Calculated properties

Within r2SCAN+rVV10, the band of the C-O stretch of O bonded to C and Ru (2 modes per cell) at the reacting site after the step W(CO)5* → W(CO)4* + CO* (earlier: W(CO)6 dissociates at its bond to CO) on bare Ru(0001) surface (1.0 nm² cell) (remark: not checked against measurements; the product may have lower forms) is found to have a per-cell infrared absorption intensity for light polarized normal to the surface of 6.9 km/mol.
The band of the bend of OH bonded to Al and Si (one mode per cell) at the reacting site before the step Al-O-H* + Hf(NMe2)4 → Al-O-Hf(NMe2)3* + HNMe2 (earlier: AlMe3 monomer binds at O-H and loses Me as CH4, then H2O replaces the grafted group's Me with OH, releasing CH4 (twice)) on α-cristobalite SiO₂(101) surface with 4.9 single silanol groups per nm² (1.6 nm² cell) was studied in PBEsol (remark: not checked against measurements), where its per-cell infrared absorption intensity for light polarized normal to the surface equals 110 km/mol.
The band of the Ga-O stretch of O bonded to Ga and Mo (mixed with the Mo-O stretch of O bonded to Ga and Mo; one mode per cell) at the reacting site after the step O-H* + MoO2Cl2 → O-MoO2Cl* + HCl on amorphous InGaZnO4 with 6.9 OH per nm² (1.2 nm² cell) was studied in PBEsol (remark: not checked against measurements; one small patch, and a learned potential made the glass; the product may have lower forms; less sure, as it couples to atoms that were held), where its per-cell infrared absorption intensity for light polarized normal to the surface equals 6.0 km/mol.
The band of the bend of OH bonded to two Hf (the highest in wavenumber of 3 such; one mode per cell) at the reacting site after the step O-H* + O-MoO2Cl* → (O)2MoO2* + HCl (earlier: MoO2Cl2 binds at O-H and loses Cl as HCl) on hydroxylated m-HfO₂(001) surface at a bridging OH coverage of 7.6 nm⁻² (1.1 nm² cell) was studied in PBEsol (remark: not checked against measurements; the product may have lower forms), where its per-cell infrared absorption intensity for light polarized normal to the surface equals 0.0 km/mol.